1. H/Si(100)-(2×1) at 1 ML coverage (one H on each dimerized Si), band of the C-H stretch of CH3 bonded to N (one mode per cell) at the reacting site after the step Si-H* + Hf(NEtMe)4 → Si-NEtMe* + HfH(NEtMe)3, simulation cell of 1.2 nm²: DFT-PBEsol (remark: not checked against measurements; the product may have lower forms; rough, from few k-points) in-plane infrared intensity Ix + Iy per cell 20 km/mol
2. (3 OH + H2O)/AlN(0001) with one adsorbate atop every surface Al, band of the scissor of OH2 bonded to Al (the higher in wavenumber of 2 such; one mode per cell), simulation cell of 1.0 nm²: rev-vdW-DF2 (remark: not checked against measurements; the slab has an unscreened polarization field) IR intensity per cell with the field normal to the surface 12 km/mol
3. hydroxylated (101) face of α-cristobalite SiO2 with 4.9 OH nm⁻² present as single silanols, band of the Hf-N stretch of NH bonded to Hf and N (mixed with the skeletal bend at NH bonded to Hf and N; one mode per cell) at the reacting site after the step O-HfCl3* + N2H4 → O-HfCl2(NHNH2)* + HCl (earlier: HfCl4 binds at O-H and loses Cl as HCl), simulation cell of 1.6 nm²: r2SCAN+rVV10 (remark: not checked against measurements; the product may have lower forms) IR intensity per cell with the field normal to the surface 11 km/mol
4. amorphous InGaZnO4 with 6.9 OH per nm², band of the O-H stretch of OH bonded to two Zn (the higher in wavenumber of 2 such; one mode per cell), 1.2 nm² cell: DFT-PBEsol (remark: not checked against measurements; one small patch, and a learned potential made the glass) IR intensity per cell with the field normal to the surface 14 km/mol
5. Ge(100)-(2×1), with one OH and one H on each dimer, and every OH on the same side of the row, band of the O-H stretch of OH bonded to Ge (one mode per cell) at the reacting site after the step O-H* + Hf(NEtMe)4 → O-Hf(NEtMe)3* + HNEtMe, 1.3 nm² cell: r2SCAN+rVV10 (remark: not checked against measurements; this method's intensities are noisy on Si and Ge, and weak ones by twofold or more; the product may have lower forms) IR intensity per cell with the field normal to the surface 5.1 km/mol
6. Si0.5Ge0.5(100), with OH on each dimer's Si and H on its Ge, on alternate sides of the row, band of the Ge-H stretch of GeH bonded to two Ge and Si (mixed with the Ge-H stretch of GeH bonded to Ge and two Si; one mode per cell), simulation cell of 1.2 nm²: DFT-PBEsol (remark: not checked against measurements; one random arrangement of the alloy) IR intensity per cell with the field normal to the surface 60 km/mol
7. clean Ru(0001), band of the C-C stretch of CH bonded to two C and Ru (mixed with the bend of CH bonded to two C and Ru; the highest in wavenumber of 4 such; 2 modes per cell) at the reacting site after the step aniline → NHPh* + H* (aniline dissociates at a bond to H), simulation cell of 1.0 nm²: r2SCAN+rVV10 (remark: not checked against measurements; the product may have lower forms) IR intensity per cell with the field normal to the surface 1.0 km/mol
8. otherwise H-covered 3C-SiC(001)-2×1, band of the Si-H stretch of SiH bonded to two C and Si (one mode per cell) at the reacting site after the step C2H2(g) → C2H2* (at the two atoms of one dimer (bare Si and bare Si)), 1.5 nm² cell: DFT-PBEsol (remark: not checked against measurements; the product may have lower forms; rough, from few k-points) in-plane infrared intensity Ix + Iy per cell 120 km/mol
9. hydroxylated monoclinic HfO2(-111), with 2.3 terminal OH and 2.3 bridging OH per nm², band of the torsion of OH bonded to Hf (mixed with the Hf-O stretch of OH bonded to Hf; one mode per cell) at the reacting site before the step OH* + CF3COOH → O2CCF3* + H2O, 1.3 nm² cell: r2SCAN+rVV10 (remark: not checked against measurements) IR intensity per cell with the field normal to the surface 61 km/mol
10. α-Al2O3(0001) (hydroxylated, bridging OH: 15.3 nm⁻²), band of the C-C stretch of CH bonded to two C (mixed with the antisymmetric deformation of CH3 bonded to C; the lower in wavenumber of 2 such; one mode per cell) at the reacting site after the step O-H* + Hf(MeCp)2Me(OMe) → O-Hf(MeCp)2(OMe)* + CH4, simulation cell of 1.4 nm²: r2SCAN+rVV10 (remark: not checked against measurements; the product may have lower forms) IR intensity per cell with the field normal to the surface 0.0 km/mol
11. NH2/NH-terminated β-Si3N4(0001) (6.0 NH2 nm⁻², 6.0 NH nm⁻²), band of the rock of CH2 bonded to C and N (mixed with the rock of CH3 bonded to C; the higher in wavenumber of 2 such; one mode per cell) at the reacting site after the step N-H* + Hf(NEtMe)4 → N-Hf(NEtMe)3* + HNEtMe, simulation cell of 1.5 nm²: DFT-PBEsol (remark: not checked against measurements; the product may have lower forms; rough, from few k-points) in-plane infrared intensity Ix + Iy per cell 15 km/mol
12. clean Si0.25Ge0.75(001)-2×1, band of the bend of SiH bonded to two Ge and Si (2 modes per cell) at the reacting site after the step SiH2Cl2(g) → SiHCl2* + H* (at the two atoms of one dimer (bare Si and bare Si)), simulation cell of 2.5 nm²: DFT-PBEsol (remark: not checked against measurements; the product may have lower forms) IR intensity per cell with the field normal to the surface 1.0 km/mol